DFT results

According to HSE06, RbTlZn2Sb2(11-20) surface (P-3m1, #164) (thickness t = 9.0 Å) has an IP of 4.07 eV. According to LDA, a 2D form of AgC4N3 (Ima2, #46) (number of layers: 2) has an IP of 6.25 eV.